r2SCAN ΔSCF on r2SCAN+rVV10 geometries gives a C atom (bonded to O and 2 C; one of 2 alike) of intact adsorbed acetylacetone (enol) on wurtzite ZnO(10-10) face after fluorination to 11.9 F atoms per nm² (adsorbate coverage of 0.75 per nm²) (remark: not checked against measurements; the surface is metastable, as it has a lower form; at best metastable, as a reacted form is lower; a bond of the surface opens) an initial-state part of the C 1s shift (relative to C bonded to O and 2 C in gaseous Hacac, C-O 1.25 Å, C-C 1.43 to 1.50 Å) of 2.28 eV.
rev-vdW-DF2 gives the reaction Rh(hfac)(CO)2* → Rh(CF3C(O)CC(CF3)O)(CO)2* + H* on Rh(211) precovered with 1.1 hfac per nm² (1.78 nm² cell, hfac: hexafluoroacetylacetonate) (remark: a lower path, on which other bonds change too, may exist) a C–H distance in the transition state, breaking bond of 1.52 Å, an absolute value of the transition-state imaginary frequency, frozen slab of 808 1/cm, a net charge on the adsorbate at the saddle point (Bader partitioning) of -0.81 e and a zero-point energy correction to the forward activation energy of -0.17 eV.
r2SCAN+rVV10 predicts that the etch step (*N)(*O)2SiF + HF(g) → (*N)(*O)SiF2 + *OH (HF breaking the Si-O back bond, with a neighbouring group of the surface as the proton's relay) on amorphous Si2N2O with 1.7 NH2, 3.4 OH and 3.4 NH per nm² (at the Si that starts bonded to F at 1.59, O at 1.62, O at 1.62 and N at 1.70 Å, whose 1.62 Å bond breaks, 1.18 nm² cell) (remark: its edge-sharing tetrahedra may be unusually reactive; one patch of a glass that a learned potential made; one site of one small amorphous model; the surface is metastable, as it has a lower form) has a length of the newly formed Si–F bond in the product of 1.63 Å, a product-state O-H distance, shorter of the two newly formed bonds of 0.97 Å and a newly formed O-H bond distance in the relaxed product, longer of two of 0.97 Å.
HISS gives the Ga vacancy plus 3 H near the interface of Al2SiO5 on GaN(0001) (at a depth of 3.5 Å in GaN, measured from interface 1 between its Ga face (0001) and Al2SiO5) (remark: one site in one model; includes a wider rearrangement of the stack; not checked against measurements) an energy released on binding 3 free H atoms at constant charge +1 of 12.85 eV.
HISS predicts that a near-interfacial V_O center in the SiO2 (amorphous)/β-Ga2O3(-201) stack (3.0 Å from interface 2 on the β-Ga2O3 side, 4-fold Ga-coordinated site) (remark: one site in one model; includes a wider rearrangement of the stack; not converged with the cell's size; the same calculation in HSE06 missed its lab check) has an ε(+2/0) − E_VBM(β-Ga2O3) of 3.92 eV.
r2SCAN meta-GGA predicts that a Ga atom (bonded to 5 O; 3.73 Å from the defect) at interstitial H (charge +1; as a hydroxyl; nearest metals Ga at 2.3 Å, Ga at 2.6 Å, Ga at 2.7 Å, Ga at 2.7 Å and Ga at 2.9 Å) in Ga2O3 in the amorphous state (remark: not checked against measurements; a learned potential made the glass; without the cell's charged background, about 0.2 eV higher per unit of positive charge; with the core hole its sign may differ) has a Ga 1s binding energy shift in the initial-state approximation, relative to the Ga mean in the pristine film of -0.07 eV and an initial-state contribution to the Ga 1s binding energy shift, referenced to the same atom with no defect present of 0.10 eV.
ωB97M-V//ωB97X-D3(BJ) predicts that the gas-phase ion-pair formation e⁻ + Fe(C2Me2)(CO)4 → Fe(CO)4⁻ + MeC≡CMe⁺ + e⁻ (C2Me2: 2-butyne) (remark: not checked against measurements; the double hybrid and the other functionals disagree) has a thermodynamic threshold energy at 0 K of 8.29 eV.
r2SCAN meta-GGA predicts that an O atom (bonded to 3 In and 1 Ga; 3.78 Å from the defect) at an O vacancy holding one H (charge +1; as H on metal; the missing O was bonded to 4 In; nearest metals In at 2.0 Å, In at 2.2 Å, In at 2.3 Å, In at 2.6 Å and In at 3.6 Å) in amorphous InGaO_x (In/Ga = 2/1) (remark: not checked against measurements; a learned potential made the glass; without the cell's charged background, about 0.2 eV higher per unit of positive charge; with the core hole its sign may differ) has an O 1s binding energy shift in the initial-state approximation, relative to the O mean in the pristine film of 0.16 eV and an initial-state contribution to the O 1s binding energy shift, referenced to the same atom with no defect present of 0.08 eV.